Formula	Space group	Functional	Remark	Result
Y2CO	R-3m	r²SCAN	-	bulk modulus B 139 GPa
NaBaSbS3	P21/c	r²SCAN	-	net magnetization 0.00 Bohr magnetons per atom
HgBeTe2	I-42d	r2SCAN+rVV10	-	volume 27.8 A^3/atom
Sr3CdO4	R-3c	r²SCAN	-	formation enthalpy -2.39 eV atom⁻¹
CrO(PO4)	P4/n	PBEsol, on the structure from r2SCAN+rVV10	-	PBEsol high-frequency dielectric constant 5.27
Sc3GaO6	R-3	AMSET without the carriers' screening of phonons (r2SCAN's bands fitted to HSE06's, with spin-orbit coupling)	-	μh (AMSET, 900 K) 0.0 cm²/Vs; AMSET power factor S²σ at optimal hole doping at 900 K 2.9 μW/(cm K²); thermoelectric power from AMSET for 10¹⁹ holes/cm³ at 900 K 625 μV K⁻¹; figure of merit zT at 900 K and optimal hole doping, using an assumed value of κl 0.25; AMSET hole mobility along the second-best axis at 900 K 1 cm²/Vs; Fröhlich scattering rate for holes in the pristine material at 900 K 548.8 per ps
Ca3SnTe4	R-3m	r2SCAN+rVV10	-	highest hole effective mass in any crystal direction 0.88 m0; energy separation between the highest and second-highest valence bands at the VBM k-point 0.77 eV; minimum splitting between the top two valence bands near the VBM 0.69 eV; absolute VBM offset between spin channels 0.00 eV
NaAlTi3O8	Cm	HSE06	-	volume 10.7 A^3/atom
NaTi2N3	I4/mmm	r²SCAN	-	formation enthalpy -1.48 eV atom⁻¹
HfPd5	Cmmm	r²SCAN	-	net magnetization 0.00 Bohr magnetons per atom
La4AgTe3	P2/c	Boltzmann equation in r2SCAN	without scattering by electrons; metallic, and in good metals electrons carry most of the heat; the lattice part leaves out scattering by electrons, so may be too high	lattice thermal conductivity anisotropy κ_max/κ_min at 300 K (r2SCAN) 1.12; smallest principal value of the lattice thermal conductivity tensor at 300 K calculated with the r²SCAN functional 7.53 W/(m K); average lattice thermal conductivity at 300 K from the Boltzmann transport equation with r2SCAN 7.84 W/(m K)
Zr8C4O3	C2/m	r²SCAN	-	shear elastic modulus 125 GPa; Young's modulus of elasticity 311 GPa
double perovskite Ba2ScSbO6	-	r²SCAN	-	formation enthalpy -2.96 eV atom⁻¹
Cr2Mn3Ga	P-3m1	r²SCAN	-	maximum local magnetic moment 3.71 μB; Js 0.63 T; magnitude of the spin polarisation of the Fermi-level density of states 20 %
HgTeO4	C2/c	r²SCAN	-	shear elastic modulus 26 GPa; Young's modulus of elasticity 64 GPa
Sc6Se5	C2/m	phonons alone in r2SCAN, at 300 K	-	electron mean free path λ at 300 K (r2SCAN) 2.9 nm